Calculated properties

DFT-PBEsol run on Mg4ZnO5 in C2/m, (100)-oriented surface, 4.3 Å slab finished: surface energy = 3.1 J m⁻²